DFT results

Al$_{4}$PAsSb$_{2}$ (space group No. 160), neutral As-site vacancy, 32 atoms/cell / DFT-PBE (remark: doubtful) / net spin moment of the cell: 0.092 μB / largest spin moment on one atom: 0.004 μB
AlGa$_{2}$N$_{3}$ (space group No. 119), Ge substitutional on N (next to 4 Ga), 1 in every 15 substituted / DFT-PBEsol / net spin moment of the cell: 0.998 μB / largest spin moment on one atom: 0.245 μB
Hg$_{6}$STe$_{5}$ (space group No. 156), neutral S-on-Hg antisite defect (site 1 of 6), 36 atoms/cell / DFT-PBEsol (remark: doubtful: the moment doesn't fit the electron count, so bands are partly filled on this k-mesh) / net spin moment of the cell: 1.784 μB / largest spin moment on one atom: 0.379 μB
ReNa$_{5}$O$_{6}$ (space group No. 12), Mg substitutional on Na (site 1 of 3), Mg doping level: 20% / DFT (LDA) (remark: doubtful: a missing or small moment may come from starting with too little spin, or none) / net spin moment of the cell: 0.000 μB / largest spin moment on one atom: 0.000 μB
Mo2SeTe3 (space group P3m1), neutral Mo vacancy (next to 3 Se and 3 Te), 24-atom cell / rev-vdW-DF2 (remark: doubtful: the moment doesn't fit the electron count, so bands are partly filled on this k-mesh) / net spin moment of the cell: 1.311 μB / largest spin moment on one atom: 0.193 μB
MgMn3Te4 (space group P-4m2), neutral Mn-on-Mg antisite, 32-atom cell / DFT-PBEsol / net spin moment of the cell: 4.999 μB / largest spin moment on one atom: 4.131 μB
zinc-blende calcium sulphide, As substitutional on S, 1 in every 16 substituted / DFT-PBE / net spin moment of the cell: 0.995 μB / largest spin moment on one atom: 0.325 μB
β-silicon nitride (space group No. 176), Sb substitutional on Si, 1 in every 12 substituted / DFT-PBE (remark: doubtful) / net spin moment of the cell: 0.500 μB / largest spin moment on one atom: 0.106 μB
Li2GaAlO4 (space group C2221), Ti substituting for Al, 25% Ti / DFT-PBEsol (remark: doubtful) / net spin moment of the cell: 0.926 μB
MnTiO$_{3}$-II, neutral Mn-site vacancy, 40 atoms/cell / DFT-PBEsol / net spin moment of the cell: 3.001 μB / largest spin moment on one atom: 4.164 μB
2H-molybdenum(IV) sulfide (space group No. 194), Sc substitutional on Mo, doped at 1 in 8, biaxially strained by +0.75% in the (0001) plane / PBE+D3(BJ) (remark: doubtful) / net spin moment of the cell: 0.156 μB / largest spin moment on one atom: 0.022 μB
BiSb$_{3}$Te$_{6}$, neutral Sb-on-Te antisite defect (site 3 of 6) in a sheet, 20 atoms/cell / BLYP (remark: doubtful) / net spin moment of the cell: 0.295 μB / largest spin moment on one atom: 0.031 μB
Ga$_{2}$S$_{2}$Te (space group No. 109), Ge substitutional on Ga, 1 in every 12 substituted / DFT-PBE / net spin moment of the cell: 1 μB / largest spin moment on one atom: 0.165 μB
Li3Cl2Br (space group C2/m), Se substituting for Br, 1 in 5 / optB88-vdW / net spin moment of the cell: 1 μB / largest spin moment on one atom: 0.655 μB
wurtzite aluminum nitride (space group No. 186), neutral N interstitial, 36 atoms/cell / DFT (LDA) / net spin moment of the cell: 1 μB / largest spin moment on one atom: 0.467 μB
CrSr$_{2}$O$_{4}$Cl (space group No. 57), Te substitutional on Cl, 1 in every 4 substituted / DFT-PBEsol / net spin moment of the cell: 3 μB / largest spin moment on one atom: 0.593 μB